| formula | space group | functional | calculated least direct gap [eV] |
|---|---|---|---|
| BaCdS2 | Pnma, #62 | HSE06 hybrid DFT | 2.78 |